Calculated properties

Compound, Case, Functional, Remark, Result
elementary step CH₂C(C)O* + O* → CHC(C)O* + OH* on Rh(211), -, harmonic transition-state theory on r²SCAN+rVV10//rev-vdW-DF2, the same calculation in rev-vdW-DF2 missed its lab check on barriers; the slab's lower magnetic state isn't used, "log10 of the forward rate constant in s⁻¹ (200 °C, per site at unit coverages) -4.4; log10 of the forward rate constant in s⁻¹ (300 °C, per site at unit coverages) -1.4; log10 of the forward rate constant in s⁻¹ (400 °C, per site at unit coverages) 0.7; log10 of the backward rate constant in s⁻¹ (300 °C, per site at unit coverages) -2.7"
reaction Al(CH3CH(CH2)CH3)2(EtCp)* → Al(CH3CH(CH2)CH3)(EtCp)* + CH3CH(CH2)CH3* on Al/Ni-terminated NiAl(110), -, harmonic transition-state theory on RPBE//rev-vdW-DF2, "the reactant is unbound in this method, so this means little", log10 of the forward rate constant in s⁻¹ (200 °C) 9.9; log10 of the forward rate constant in s⁻¹ (300 °C) 10.3; log10 of the forward rate constant in s⁻¹ (400 °C) 10.7
dissociation of adsorbed SiFN(CH₃)₂ into adsorbed N(CH₃)₂ and SiF on the Si-terminated CoSi₂(111) surface, -, harmonic transition-state theory on rev-vdW-DF2, this method missed its lab check on barriers, "log10 of the forward rate constant in s⁻¹ (200 °C) 8.2; log10 of the forward rate constant in s⁻¹ (300 °C) 9.1; log10 of the forward rate constant in s⁻¹ (400 °C) 9.6; log10 of the backward rate constant in s⁻¹ (300 °C, per site at unit coverages) 10.0"
dissociation of adsorbed AlHCl into adsorbed AlH and Cl on Ir(111), -, harmonic transition-state theory on r²SCAN+rVV10//rev-vdW-DF2, "the same calculation in rev-vdW-DF2 missed its lab check on barriers; a bond is so stretched that an adsorbate may be little more than its pieces; the barrier may be far too high, as the path may not begin at the reactant's lowest pose", log10 of the forward rate constant in s⁻¹ (200 °C) -3.6; log10 of the forward rate constant in s⁻¹ (300 °C) -0.7; log10 of the forward rate constant in s⁻¹ (400 °C) 1.3
the reaction cyclo[CH(SiI3)CHCHCHCH]* → cyclo[CH(SiI2)CHCHCHCH]* + I* on Si-terminated NiSi2(111), -, harmonic transition-state theory on rev-vdW-DF2, this method missed its lab check on barriers, "log10 of the forward rate constant in s⁻¹ (200 °C) 5.8; log10 of the forward rate constant in s⁻¹ (300 °C) 7.1; log10 of the forward rate constant in s⁻¹ (400 °C) 8.0; log10 of the backward rate constant in s⁻¹ (300 °C, per site at unit coverages) -1.6; log10 of the reaction probability per collision from the gas (300 °C) 0.0"
the reaction Al(N(CH3)2)2(Me-amd)* → Al(N(CH3)2)(Me-amd)* + N(CH3)2* on Al/Sc-terminated Al3Sc(111), "Me-amd: N,N'-dimethylacetamidinate", harmonic transition-state theory on optB88-vdW//rev-vdW-DF2, "the same calculation in rev-vdW-DF2 missed its lab check on barriers; the barrier may be too low, as DFT didn't follow the whole path", "log10 of the forward rate constant in s⁻¹ (200 °C) 9.0; log10 of the forward rate constant in s⁻¹ (300 °C) 9.6; log10 of the forward rate constant in s⁻¹ (400 °C) 10.1; log10 of the backward rate constant in s⁻¹ (300 °C, per site at unit coverages) 4.7; log10 of the reaction probability per collision from the gas (300 °C) 0.0"
the reaction SiF3CH3* → CH3* + SiF3* on Si-terminated tetragonal WSi2(112), -, harmonic transition-state theory on optB88-vdW//rev-vdW-DF2, the same calculation in rev-vdW-DF2 missed its lab check on barriers, "log10 of the forward rate constant in s⁻¹ (200 °C) -4.3; log10 of the forward rate constant in s⁻¹ (300 °C) -1.5; log10 of the forward rate constant in s⁻¹ (400 °C) 0.4; log10 of the backward rate constant in s⁻¹ (300 °C, per site at unit coverages) -9.0; log10 of the reaction probability per collision from the gas (300 °C) -14.0"
the reaction MoO2I2* + AlH2* → AlH2I* + MoO2I* on Mo(110), -, harmonic transition-state theory on optB88-vdW//rev-vdW-DF2, "the same calculation in rev-vdW-DF2 missed its lab check on barriers; no saddle, and the path may rise further", "log10 of the forward rate constant in s⁻¹ (200 °C, per site at unit coverages) 0.1; log10 of the forward rate constant in s⁻¹ (300 °C, per site at unit coverages) 2.1; log10 of the forward rate constant in s⁻¹ (400 °C, per site at unit coverages) 3.6"
H transfer from H₂O* to Me-amd* to form HMe-amd* and OH* on Ru(101̄5), "HMe-amd: N,N'-dimethylacetamidine, Me-amd: N,N'-dimethylacetamidinate", harmonic transition-state theory on optB88-vdW//rev-vdW-DF2, "the same calculation in rev-vdW-DF2 missed its lab check on barriers; no saddle, as the path falls straight to the products", "log10 of the forward rate constant in s⁻¹ (200 °C, per site at unit coverages) 8.3; log10 of the forward rate constant in s⁻¹ (300 °C, per site at unit coverages) 8.8; log10 of the forward rate constant in s⁻¹ (400 °C, per site at unit coverages) 9.1; log10 of the backward rate constant in s⁻¹ (300 °C, per site at unit coverages) 7.9"
the reaction NH* → H* + N* on Cu(111), -, harmonic transition-state theory on optB88-vdW//rev-vdW-DF2, the same calculation in rev-vdW-DF2 missed its lab check on barriers, "log10 of the forward rate constant in s⁻¹ (200 °C) -8.1; log10 of the forward rate constant in s⁻¹ (300 °C) -4.3; log10 of the forward rate constant in s⁻¹ (400 °C) -1.7; log10 of the backward rate constant in s⁻¹ (300 °C, per site at unit coverages) 6.0"
Ti(CH₃)* → Ti(CH₂)* + H* on the Si-terminated C54-TiSi₂(111) surface, -, harmonic transition-state theory on optB88-vdW//rev-vdW-DF2, "the same calculation in rev-vdW-DF2 missed its lab check on barriers; the barrier may be too low, as DFT didn't follow the whole path", "log10 of the forward rate constant in s⁻¹ (200 °C) -1.3; log10 of the forward rate constant in s⁻¹ (300 °C) 0.9; log10 of the forward rate constant in s⁻¹ (400 °C) 2.4; log10 of the backward rate constant in s⁻¹ (300 °C, per site at unit coverages) 4.4"
elementary step *SiF₃I → *SiF₃ + *I on tetragonal-phase MoSi₂(110) with mixed Mo/Si termination, -, harmonic transition-state theory on RPBE//rev-vdW-DF2, DFT didn't follow the whole path, "log10 of the forward rate constant in s⁻¹ (200 °C) 9.6; log10 of the forward rate constant in s⁻¹ (300 °C) 10.1; log10 of the forward rate constant in s⁻¹ (400 °C) 10.5; log10 of the backward rate constant in s⁻¹ (300 °C, per site at unit coverages) -1.7; log10 of the reaction probability per collision from the gas (300 °C) -6.1"